Computed values

| Crystal | Case | Functional | Remark | Interaction energy at a separation of 0.8 Å [eV] | Interaction energy at a separation of 0.9 Å [eV] |
|---|---|---|---|---|---|
| an isolated pair of neutral Ni and Tl atoms | lowest electronic state found, relative to the separate atoms | scalar-relativistic PBE0 | not checked against measurements | 478.5 | 294.0 |